DFT-PBEsol run on Pd finished: electronic density of states near the Fermi level (within about 0.2 eV) = 2.125 states/eV per atom, average band velocity magnitude at EF = 2.967 10⁵ m/s, Voigt–Reuss–Hill shear modulus = 54.76 GPa, VRH-averaged elastic modulus E = 151.0 GPa, elastic stiffness coefficient c11 = 250.1 GPa, elastic stiffness coefficient c12 = 186.6 GPa; vs observed: shear modulus 46 GPa, Young's modulus 117 GPa (fcc), C11 227.1 GPa (cubic, single crystal), C12 176 GPa (fcc, 298 K)
PW91 run on VNbCN (P3m1), +1.5% biaxial strain in the (11-20) plane finished: electronic density of states near the Fermi level (within about 0.2 eV) = 0.530 states/eV per atom, average band velocity magnitude at EF = 3.342 10⁵ m/s